First-principles data

alpha-quartz SiO₂, sodium–zirconium complex (Naᵢ–Zr(Si)), charge 0, spin 1/2, about C1 symmetry, nucleus: O with 1 Si at 1.59 Å, 1 Zr at 2.06 Å and 1 Na at 2.25 Å, 2.06 Å from the atom with the most spin by r²SCAN on HSE06 geometries (remark: this charge is never the stable one; in a test radical the isotropic part was over 25% off the all-electron value) -> isotropic hyperfine interaction with the oxygen-17 nucleus -9.17 MHz, anisotropic part b of the ¹⁷O hyperfine interaction (A∥ = a_iso + 2b) -3.72 MHz
amorphous In-Ga-Zn-O (In:Ga:Zn = 5:1:6), Zn atom (bonded to 5 O at 2.03 to 2.08 Å) (the higher in coupling of 2 such), quenched structure 5, no defects by r²SCAN with semicore states (remark: such values missed their lab check; a learned potential made the glass) -> C_Q(⁶⁷Zn) 24.6 MHz
hydroxylated β-Ga2O3(010), with 5.8 terminal OH and 5.8 bridging OH per nm², Sn atom (in C4H12N2Sn; bonded to 2 N, and to 4 O of the surface) of the adsorbed product of the step O-H* + O-Sn(NMe2)3* → (O)2Sn(NMe2)2* + HNMe2 (earlier: Sn(NMe2)4 binds at O-H and loses NMe2 as HNMe2), coverage 0.73 per nm² by HSE06 ΔSCF on r²SCAN+rVV10 geometries (remark: not checked against measurements; the product may have lower forms) -> Sn 3d5/2 core-level binding-energy shift relative to Sn with 4 N neighbours in gaseous TDMASn -0.32 eV
Ga1 N1, iron–fluorine complex (FeGa–FN), lowest-energy configuration for each charge state by DD-r²SCAN (remark: not checked against measurements) -> relaxation volume for q = +1, E_F at the VBM 7.5 Å^3, Ω_rel for q = +1 with E_F at the conduction-band minimum 13.6 Å^3, strain derivative of the defect formation energy, dE_f/dε, for biaxial tension in the (001) plane, q = +1, E_F at the VBM -191 meV/%, strain derivative of the defect formation energy for uniaxial stress along [100] (tensile strain positive), charge state +1, E_F at the VBM, minimum over defect orientations -68 meV/%, formation energy change per unit tensile strain under [100] uniaxial stress, highest value over orientations, q = +1, E_F at the valence band maximum -57 meV/%
single Ni atom adsorbed on Zn(0001) by PBEsol (remark: the same calculation in r2SCAN+rVV10 missed its lab check on metal adatoms; the adatom is partly embedded, or the surface buckles under it) -> adatom binding energy relative to the free atom (negative = bound) -3.420 eV
Ni1 Si1 [Pnma, No. 62], Rh dissolved, rich limits from the elemental reference phases or the onset of spontaneous vacancy formation, neglecting secondary compound phases by r2SCAN (remark: this method missed its lab check; may not be converged with the cell's size; this route is in doubt) -> Q (V_Si mechanism, equilibrium, Ni-rich, from the most stable site) 2.82 eV, Q (V_Si mechanism, equilibrium, Si-rich, from the most stable site) 5.66 eV
V_O near the HfO₂/Ge(001) interface, 3.4 Å into the amorphous HfO2 from interface 1, the upper (001) face of Ge against HfO2, at a site bonded to 3 Hf, Fermi level at the VBM of Ge, against O2 molecules by HSE06 (remark: one site in one model; includes a wider rearrangement of the stack; the defect moves or rebonds away from this site; not checked against measurements) -> E_form(q = 0) 2.77 eV
reaction O2* → 2 O* on Si/Ti-terminated C54-TiSi2(131) (axes a < b < c) by rev-vdW-DF2 (remark: not checked against measurements) -> energy of reaction with all species adsorbed separately -5.47 eV
Zn₀.₆₇Mg₀.₃₃O (wurtzite), Ca content 4.17% of cation sites, cell relaxed to zero stress, single Zn₃₀Mg₁₆Ca₂O₄₈ SQS, lowest-energy polarization inversion path found with no imposed uniformity, 48 f.u. by r2SCAN (remark: not checked against measurements; its saddle is one of uniform reversal) -> polarization reversal barrier 53.7 meV per formula unit
hydroxylated monoclinic HfO2(-111), with 2.3 terminal OH and 2.3 bridging OH per nm², band of the bend of OH bonded to two Hf (the highest in wavenumber of 4 such; one mode per cell) at the reacting site after the step O-H* + O-Hf(OH)3* → (O)2Hf(OH)2* + H2O (earlier: HfCl4 binds at O-H and loses Cl as HCl, then H2O replaces the grafted group's Cl with OH, releasing HCl (three times)), 1.3 nm² cell by rev-vdW-DF2 (remark: such values missed their lab check in r2SCAN+rVV10; the product may have lower forms) -> ω_harm 1064 cm^-1
gaseous Fe(chd)(CO)2, name: dicarbonyl(1,3-cyclohexadiene)iron by binary-encounter-Bethe (BEB) theory on G0W0 levels//ωB97X-D3(BJ) (remark: not checked against measurements; a ground state's spin is unsure) -> peak total electron-impact ionisation cross-section 25.7 Å², electron energy at which the ionization cross section peaks 84 eV
NbCl₅(a) → NbCl₄(a) + Cl(a) on Si-terminated NbSi₂(101̄2) predosed to a coverage of 9.8 H atoms/nm², 1.53 nm² surface supercell by harmonic transition-state theory on RPBE//rev-vdW-DF2 (remark: the surface itself rearranges; the layer rearranges into a higher form than its reference, and a lower one may exist; may be too fast, as any rise to the separated fragments isn't counted) -> decadic logarithm of the reactive sticking coefficient at 300 °C in the absence of blocking by the layer -13.6
B2 Zr1 [P6/mmm, No. 191], interstitial gallium (Gaᵢ) diffusion by r2SCAN (remark: not checked against measurements; a lower path may be missing) -> migration barrier in all three dimensions 4.72 eV
pre-reaction complex of the gas-phase protolysis GaF₃ + (CH₃)₃CNH₂ → Ga((CH₃)₃CNH)F₂ + HF, in the singlet electronic state by ωB97X-D3(BJ) -> length of the Ga–F bond that is cleaved in the reaction 1.77 Å, Mayer bond order for the gallium–fluorine bond that undergoes cleavage in the reaction 0.96, length of the H–N bond that is cleaved in the reaction 1.02 Å, Mayer bond order for the hydrogen–nitrogen bond that undergoes cleavage in the reaction 0.95, distance between the Ga and N atoms that become bonded in the reaction 2.03 Å, Ga-N MBO (bond formed on reaction) 0.58
amorphous ternary oxide containing indium and zinc in a mole ratio of 1 to 1, In atom (bonded to 6 O; 3.84 Å from the defect) at interstitial H (charge -1; as H on metal; nearest metals Zn at 1.6 Å, In at 1.9 Å, Zn at 2.2 Å, In at 3.2 Å and In at 3.2 Å) by r2SCAN (remark: such values missed their lab check, which had only other elements; a learned potential made the glass; usually not the lowest form at this charge) -> ¹¹⁵In NQCC (C_Q) 79 MHz, η_Q 0.52
α-Al₂O₃ [R3̄c, No. 167], lanthanum–carbon complex (LaAl–CAl), lowest-energy configuration for each charge state by HSE06 (remark: its two charges lie on unlike sites or axes; not checked against measurements) -> donor level (+/0) above E_v 4.52 eV, pressure coefficient of the (+1/0) transition level relative to the valence band maximum -1 meV/GPa, pressure coefficient of the (+1/0) transition level relative to the conduction band, as depth below the CBM 52 meV/GPa
reaction Cu(hfac)(vtms)* → Cu(hfac)* + vtms* on Al-terminated θ-CuAl2(001) precovered with 5.5 C2H5 per nm², 1.83 nm² cell, hfac: hexafluoroacetylacetonate, vtms: vinyltrimethylsilane, SiC5H12 by r²SCAN+rVV10//rev-vdW-DF2 (remark: the same calculation in rev-vdW-DF2 missed its lab check on clean surfaces' barriers; the surface itself rearranges; no saddle was found on the path; it binds differently on the clean surface; the clean surface's value is doubtful) -> highest energy along the proposed pathway minus the clean-surface value, both relative to the gas phase 2.85 eV
bare GaAs(110), reaction SbH3(g) → SbH2* + H* (dissociative adsorption; SbH2 goes to the Ga atom and H to the As atom) at two bonded surface atoms (bare Ga and bare As), surface cell area 1.35 nm² by r²SCAN+rVV10 -> bond distance of the new Sb-Ga bond in the product state 2.64 Å, bond distance of the new H-As bond in the product state 1.55 Å
Cd1 Te1 [F4̄3m, No. 216], In_Cd at the Te core of the 30° Shockley partial dislocation, Burgers vector 1/6⟨112⟩, line direction ⟨110⟩, glide plane (111), lowest-energy core found, one defect per 18.5 Å of line by HSE06 on r²SCAN geometries (remark: not checked against measurements) -> most stable charge state at the dislocation core with the Fermi level 57% of the way up the gap 1 e, most stable charge state in the bulk with the Fermi level 57% of the way up the gap 1 e
4H-SiC [P63mc], interstitial Pt, 4H polytype, neutral by PBEsol (partly with r²SCAN force constants) + T-matrix (remark: not checked against measurements; from a small supercell, whose images affect the defect strongly) -> lowest frequency of resonant phonon scattering, identified from phase shifts, sharp or broad 2.7 THz
amorphous ternary oxide containing gallium and zinc in a mole ratio of 1 to 1, O atom (bonded to 2 Ga and 1 Zn at 1.81 to 1.95 Å) (the higher in coupling of 2 such), quenched structure 4, no defects by r²SCAN with semicore states (remark: such values missed their lab check; a learned potential made the glass) -> C_Q(¹⁷O) 5.22 MHz
Mg hopping along the Ir/TiN coincidence interface (Ir(111) ∥ TiN(111), Ti-terminated), 16:13 coincidence cell, rotation angle 13.9°, TiN strained by 0.8% and 0.8% by PBEsol (remark: the same calculation in r2SCAN missed its lab check; an idealized interface; metastable, as the host can rebuild around the defect) -> substitutional magnesium–iridium vacancy pair energy relative to the most stable magnesium state there 1.42 eV
homogeneous gas reaction in which MoH₃Cl and AlH₃ swap ligands to yield MoH₄ and AlH₂Cl by ωB97X-D3(BJ) -> change in entropy from reactants to products at 298 K and 1 bar -2.9 J/(mol K), ZPE correction to ΔH_rxn 1.7 kJ/mol
amorphous In-Ga oxide (In:Ga = 2:1), In atom (with a share of the trapped electrons; neighbours O at 2.15, 2.16, 2.21, 2.29 and 2.50 Å; nearest metal In at 3.01 Å; 2.0 Å from the defect) at an O vacancy (charge 0; the missing O was bonded to 3 In and 1 Ga; nearest metals In at 2.0 Å, In at 2.1 Å, In at 2.1 Å, Ga at 2.3 Å and Ga at 4.0 Å) by LAK on r²SCAN geometries (remark: such values missed their lab check, which had only other elements; a learned potential made the glass; it may ionize in a larger cell) -> ¹¹⁵In NQCC (C_Q) -172 MHz, η_Q 0.42
amorphous ternary oxide containing indium and gallium in a mole ratio of 3 to 1, O atom (of a hydroxyl; neighbours In at 2.16 Å (which has 5 O), In at 2.36 Å (7 O), In at 2.47 Å (6 O); H at 0.979 Å; 0.98 Å from the defect) at interstitial H (charge +1; as a hydroxyl; nearest metals In at 2.7 Å, In at 2.7 Å, In at 2.8 Å, In at 2.9 Å and In at 3.0 Å) by r²SCAN with a full core hole (remark: such values missed their lab check; a learned potential made the glass; includes a lasting rearrangement of the glass) -> O K-edge XAS onset shift vs. the same atom in the defect-free structure 1.78 eV, defect-induced shift of the same atom's O K-edge absorption centroid 1.10 eV
the gas-phase abstraction Ti(CH3)2Cp2 + O → Ti(CH2)(CH3)Cp2 + OH by transition-state theory with Eckart tunneling on r²SCAN-D4//ωB97X-D3(BJ) (remark: not checked against measurements) -> common logarithm of the high-pressure limiting rate coefficient in cm³ molecule⁻¹ s⁻¹ at 100 °C -9.2, common logarithm of the high-pressure limiting rate coefficient in cm³ molecule⁻¹ s⁻¹ at 200 °C -9.2, common logarithm of the high-pressure limiting rate coefficient in cm³ molecule⁻¹ s⁻¹ at 300 °C -9.2, common logarithm of the high-pressure limiting rate coefficient in cm³ molecule⁻¹ s⁻¹ at 400 °C -9.2
gas-phase dissociative ionization e⁻ + Pt(OH)(dmap) → Pt(dmap) + OH⁺ + 2 e⁻, dmap: 1-dimethylamino-2-propoxo by B2GP-PLYP-D3(BJ)//ωB97X-D3(BJ) (remark: not checked against measurements) -> thermochemical threshold E_th(0 K) 17.01 eV
protolytic elimination of HCl from SiH₂Cl₂ + CH₃CH₂OH to form SiH₂ClOCH₂CH₃ in the gas phase by transition-state theory with Eckart tunneling on PW6B95-D3(BJ)//ωB97X-D3(BJ) (remark: the same calculation in ωB97M-V missed its lab check on rates; part of the path wasn't followed, so the barrier may be higher) -> common logarithm of the high-pressure limiting rate coefficient in cm³ molecule⁻¹ s⁻¹ at 100 °C -19.7, common logarithm of the high-pressure limiting rate coefficient in cm³ molecule⁻¹ s⁻¹ at 200 °C -18.7, common logarithm of the high-pressure limiting rate coefficient in cm³ molecule⁻¹ s⁻¹ at 300 °C -18.0, common logarithm of the high-pressure limiting rate coefficient in cm³ molecule⁻¹ s⁻¹ at 400 °C -17.5
Si on Hf's site near the interface of Hf0.5Zr0.5O2/SiO2 on Si(001), 0.8 Å into the amorphous SiO2 from interface 2, the first interface of SiO2 with Hf0.5Zr0.5O2, at a site bonded to 5 O by HISS (remark: one site in one model; one charge is only metastable; includes a wider rearrangement of the stack; not converged with the cell's size; the same calculation in HSE06 missed its lab check) -> energy of the 0/-1 charge transition level above the valence-band maximum of silicon 2.72 eV, energy of the 0/-2 charge transition level above the valence-band maximum of silicon 1.90 eV
H at an interstitial site in amorphous Ga-Zn oxide (Ga:Zn = 2:1 at. ratio), Δμ = 0 relative to ½H₂, E_F = CBM, sample 8 with 168 atoms by HISS (remark: a learned potential made the glass; not checked against measurements; includes a lasting rearrangement of the glass) -> formation energy of a hydroxyl with two nearby trapped electrons at the most stable site in charge state -1 -0.45 eV
acac(ads) → CH₃C(O)CHC(CH₂)O(ads) + H(ads) on Al-terminated NiAl(100), acac: acetylacetonate by rev-vdW-DF2 -> d_TS(C-H), breaking bond 1.58 Å, ν_imag of the transition state (magnitude, slab frozen) 893 cm^-1, Q_ads^TS (Bader, net) -3.33 e, zero-point energy correction to the forward activation energy -0.14 eV
clean (111) surface of Al, reaction Co(C5H5)(CO)* → Co(C5H5)* + CO* (further dissociation; following CoCp(CO)2 → Co(C5H5)(CO)* + CO*; the grafted Co is bonded to three Al of the surface), surface cell area 1.10 nm² by transition-state theory on RPBE//r²SCAN+rVV10 (remark: not checked against measurements) -> log10 of the rate constant in s⁻¹ at 100 °C 4.4, log10 of the rate constant in s⁻¹ at 200 °C 6.2, log10 of the rate constant in s⁻¹ at 300 °C 7.3, log10 of the rate constant in s⁻¹ at 400 °C 8.1